{"compound": "interstitial H in amorphous In-Ga-Zn-O with an In:Ga:Zn atomic ratio of 1:1:4", "method": "HSE06 (relaxed in HSE06)", "remark": "a learned potential made the glass; not checked against measurements; in r2SCAN it would probably ionise first at some sites", "standard deviation among sites of the lowest barrier to a single H jump between cations, q = -1 [eV]": 0.30}
{"compound": "initially bare TiN(100), then modified (N replaced by 3 Cl: 2.8 per nm²)", "system": "recoil ejection of Cl from the surface, kick along the outward normal to the Cl atom, which has 2 Cl-Ti bonds to the surface and is outermost, 0.71 nm² cell at 0 K", "method": "PBEsol on r2SCAN geometries", "remark": "not checked against measurements", "frozen-geometry removal energy E_rem of neutral Cl [eV]": 5.18}